{"formula": "α-quartz SiO2(0001) with a geminal silanol density of 9.7 nm⁻²", "case": "N atom (in C11H25HfN3; bonded to H, 2 C and Hf; donating an H bond to O; N-C 1.47 to 1.48 Å, N-Hf 2.31 Å) of reacted HfCp(NMe2)3 (turned into C11H25HfN3 (with H2 from the slab, on O)), surface concentration Γ = 0.70 nm⁻²", "xc": "r2SCAN ΔSCF on r2SCAN+rVV10 geometries", "remark": "not checked against measurements; other products may be lower", "XPS N 1s chemical shift referenced to N bonded to 2 C and one Hf in gaseous tris(dimethylamido)cyclopentadienylhafnium [eV]": 2.64, "initial-state shift ΔE_init(N 1s) relative to N bonded to 2 C and Hf in a free CpHf(NMe2)3 molecule [eV]": 2.87, "N 1s final-state shift with respect to N bonded to 2 C and Hf in the free HfCp(NMe2)3 molecule [eV]": -0.23}